| Compound | Symmetry | Case | Method | Result |
|---|---|---|---|---|
| C5Cl3MnO5Sn | P21/c | +2% biaxial strain in the (001) plane | r²SCAN+rVV10 | electron effective mass 1.91 m_e |
| Ca3 Hf2 S7 | I4/mmm | lattice parameters set to Ca3Hf2Se7 values | DFT (r2SCAN) | mean distance to the nearest neighbour 2.674 Å; mean distance from the S site to its 2 nearest neighbours 2.607 Å |